Computed values

With PBE+D3(BJ), we obtain for a sheet of SnSSe (space group Cm) (2 layers) (remark: doubtful) an electron affinity of 5.19 eV.
With WC, we obtain for a (11-20) slab of ordered Sc<sub>0.75</sub>In<sub>0.25</sub>N (space group R-3m) (thickness t = 8.0 Å) an electron affinity of 2.98 eV.